ZrSi2-type hafnium disilicide, (100) surface plane, 7.3 Å film by r2SCAN → work function 4.7 eV [expt.: HfSi2 (Cmcm): work function = 4.51 eV (298 K)]